Formula; System; Theory; Remark; Result
freestanding ZrO2 membrane with (111) faces and 5 cation layers, derived from the cubic Fm-3m polymorph; at -3% biaxial strain, bare, held to its symmetry; r2SCAN+rVV10; "not checked against measurements; keeps its phase only while its symmetry is held; the k-mesh can miss a band edge"; average bulk-based EA of the two surfaces 3.50 eV
interstitial F in a-InGaZnO4 cooled at a rate of 270 K ps⁻¹; mean over 3 sites with 1 In + 1 Ga around the defect's anion, Fermi level at the conduction band minimum, against ½F2; HSE; "a learned potential made the glass; not checked against measurements"; E^f (q = -1) -3.10 eV